First-principles data

| Formula | Case | Functional | Remark | Change in s-orbital occupation in the atomic sphere relative to the same atom in the defect-free structure |
|---|---|---|---|---|
| InGaZnO₄ quenched into the amorphous state at 3 K ps⁻¹ | In atom (with a share of the trapped electrons; neighbours O at 2.08, 2.26, 2.27 and 2.49 Å; nearest metal Ga at 2.61 Å; 1.78 Å from the defect) at an O vacancy (charge 0; the missing O was bonded to 1 In, 1 Ga and 1 Zn; nearest metals Ga at 1.5 Å, Zn at 1.8 Å, In at 1.8 Å, In at 3.4 Å and Zn at 3.4 Å) | r²SCAN | a learned potential made the glass | 0.13 |